formula	space group	system	theory	remark	result
AlAs₂GaInSb	P1, No. 1	-	r2SCAN+rVV10	-	heat of formation -0.36 eV per atom
Al₆FeSi₂	P6̄2m, No. 189	-	BEEF-vdW	-	electronic density of states near the Fermi level (within about 0.2 eV) 0.321 states/eV per atom
γ-titanium monoaluminide	P4/mmm, No. 123	Ge incorporated on the Al sublattice (Ge_{Al}), 1 in 16	SevenNet-0 (machine-learned potential)	-	substitutional energy -0.48 eV
PdTa₂Te₆	C2/m, No. 12	two-dimensional crystal, 1 layer	r2SCAN+rVV10	-	mean distance to the closest neighbouring atom 2.714 Å; out-of-plane distance between the outermost atoms 4.211 Å; unit-cell parameter a 3.597 Å; lattice parameter b 20.26 Å
As₂InPd₇Sb₂	C2/m, No. 12	-	r2SCAN+D3(BJ)	-	electronic density of states near the Fermi level (within about 0.4 eV) 0.328 states/eV per atom
Co2AlSi2	P-3m1	Ir substituting for Co, 1 in 18	optB86b-vdW	doubtful: it includes the strain energy of another functional's geometry	substitutional energy 0.23 eV
aluminium monoselenide	P6₃mc, No. 186	two-dimensional crystal, 2 layers	DFT-LDA	-	EA 4.21 eV
Sc5Al3N8	R-3m	-	DFT (PBEsol)	-	B0 227 GPa